r²SCAN gives Au4Al3Sn in Pmm2 a mean Bader charge (Au) of -1.50 e, a mean Bader charge (Al) of 1.73 e and a mean Bader charge (Sn) of 0.80 e.
r2SCAN+rVV10 predicts that C14H13N3O4S2 in P-1 has a mean Bader charge (C) of 0.27 e, a mean Bader charge (H) of 0.15 e, a mean Bader charge (O) of -1.29 e, a mean Bader charge (N) of -1.33 e and a mean Bader charge (S) of 1.74 e.